First-principles data

| crystal | symmetry | functional | result |
|---|---|---|---|
| NiSnF4 | C2/c, monoclinic | r2SCAN+U | hole mass (at 9° from the normal to the ab plane) 3.9 m_e; hole mass (along b) 4.2 m_e; hole mass (at 9° from a) 13 m_e |
| NaAuF4 | I4/mcm, tetragonal | r2SCAN meta-GGA | hole mass (in the ab plane) 2.9 m_e; hole mass (along c) 2.9 m_e |
| Na8P8O24·6H2O | P-1 | r2SCAN meta-GGA | hole mass (at 26° from [10−1]) 8.5 m_e; hole mass (at 5° from [111]) 18 m_e |
| C12H10Co2O11S2 | C2/c, monoclinic | r2SCAN+rVV10 | hole mass (along c) 29 m_e |
| LaMoBO6 | P21/c, monoclinic | r2SCAN meta-GGA | hole mass (along b) 1.9 m_e; hole mass (at 2° from a) 12 m_e |
| TlAgPuTe3 | Cmcm, orthorhombic | r2SCAN+rVV10 | hole mass (along a) 1.2 m_e; hole mass (along b) 2.0 m_e; hole mass (along c) 9.4 m_e |
| LiBiNpS4 | Imma, orthorhombic | r2SCAN+rVV10 | hole mass (along c) 0.60 m_e; hole mass (along b) 0.68 m_e; hole mass (along a) 1.4 m_e |
| CeSeF | P4/nmm, tetragonal | r2SCAN meta-GGA | hole mass (in the ab plane) 4.0 m_e |
| BaCaZnP2 | Cmc21 | r2SCAN+rVV10 | hole mass (along c) 0.33 m_e; hole mass (along a) 0.62 m_e; hole mass (along b) 1.8 m_e |
| Li4YTaO6 | C2 | r2SCAN meta-GGA | hole mass (at 9° from c) 1.4 m_e; hole mass (at 9° from the normal to the bc plane) 5.2 m_e; hole mass (along b) 7.0 m_e |
| NaTiCl2F2 | C2/c, monoclinic | r2SCAN+U | hole mass (along c) 2.9 m_e; hole mass (along b) 17 m_e |
| C12H12Na2O14Rb2 | P-1, triclinic | r2SCAN+rVV10 | hole mass (along [111]) 1.0 m_e; hole mass (at 20° from the normal to the bc plane) 31 m_e |